Calculated properties

BaHfAg4 [Pmma] / DFT (r2SCAN) / density: 8.37 g/cc / energy above the lowest-energy combination of other phases: 25 meV per atom / cohesive energy Ec: 3.48 eV/atom / electronic density of states at the Fermi level N(EF): 0.41 per eV per atom
WSe3 [P21/m] / r2SCAN+rVV10 / net magnetic moment μ: 0.00 Bohr magnetons per atom
Bi2ZnFeTe5 [P-3m1] / r2SCAN+rVV10 / net magnetic moment μ: 0.00 Bohr magnetons per atom
YVCo3 [Pmmn] / DFT (r2SCAN) / cell volume per atom: 15.3 Å3/atom